DFT results

1. Ru$_2$TaTi (Fm-3m, cubic): DFT (r2SCAN) Voigt-Reuss-Hill Poisson ratio ν$_{VRH}$ 0.350, isotropic aggregate V$_P$ 5.531 km/s, polycrystalline shear wave velocity 2.654 km/s, elastic Debye temperature θ$_D$ 359.2 K
2. B2 YMg, started as CsCl type: RPBE Voigt-Reuss-Hill Poisson ratio ν$_{VRH}$ 0.263